Computed values

hybrid DFT (HSE06) run on WSeTe [Pmmn], sheet, 1 layer finished: IP = 5.1 eV
optB88-vdW run on CdZnSeTe [Cc], (010) surface, 12.9 Å film finished: IP = 5.6 eV
HSEsol run on Al1 Cu1 Se2(11-20) slab [R3m, No. 160], 5.9 Å film (remark: doubtful: this k-mesh is coarse for a metal) finished: IP = 5.8 eV
HLE17 run on Cl1 H2 O2 Tb1(010) slab [P21/m, No. 11], 3.6 Å film (remark: not the ground state; doubtful: the cells may differ in a second way, such as a distortion that only some of them made, so their differences needn't come from the stated change) finished: IP = 8.3 eV